crystal & space group & case & method & result \\
\hline
PdIn & - & (001) film, about 10 Å thick, with Cd for the outermost In & GAM & density of states within about 0.2 eV of the Fermi level 0.361 states/eV per atom \\
GaNTi$_{6}$ & R$\bar{3}$, no. 148 & (11$\bar{2}$0) face, 11.5 Å thick film & HSE06 & density of states within about 0.2 eV of the Fermi level 0.640 states/eV per atom \\
Ta$_{3}$Te$_{2}$ & I4/mmm, no. 139 & - & LDA & density of states within about 0.2 eV of the Fermi level 0.484 states/eV per atom \\
GaHf$_{2}$Ni$_{4}$Zn & - & film, in (10$\bar{1}$0) orientation,, thickness ~10 Å, Pd replacing the outermost Ni atoms & HSE06 & density of states within about 0.2 eV of the Fermi level 0.405 states/eV per atom \\
Y6C2PS3 & C2/m & (010) surface, 11.3 Å film & HSE12 & density of states within about 0.2 eV of the Fermi level 0.366 states/eV per atom \\
Cr$_{4}$V$_{5}$Zn & P4/mmm, no. 123 & (101) face, 11.4 Å thick film & PBEsol & density of states within about 0.2 eV of the Fermi level 1.030 states/eV per atom \\
CoCrV$_{4}$ & P4/mmm, no. 123 & (110) face, 8.2 Å thick film & HSE06 & density of states within about 0.2 eV of the Fermi level 0.716 states/eV per atom \\
Ni$_{5}$Pd$_{2}$Pt$_{2}$ & C2/m, no. 12 & - & HSE06 & density of states within about 0.2 eV of the Fermi level 0.306 states/eV per atom; spin polarisation near the Fermi level -30.30 %; largest spin moment on one atom 1.301 μB \\
AlGaHf & P4/nmm, no. 129 & (001) face, 20.9 Å thick film & optB88-vdW & density of states within about 0.2 eV of the Fermi level 0.487 states/eV per atom \\
Pt$_{7}$Rh$_{2}$ & P$\bar{3}$1m, no. 162 & - & r2SCAN & density of states within about 0.2 eV of the Fermi level 1.824 states/eV per atom \\
CuTa$_{5}$ & C2/m, no. 12 & (110) face, 12.8 Å thick film & optB88-vdW & density of states within about 0.2 eV of the Fermi level 0.946 states/eV per atom \\
TaWS3Se & Cm & - & HSE06+D3(BJ) & density of states within about 0.2 eV of the Fermi level 0.331 states/eV per atom \\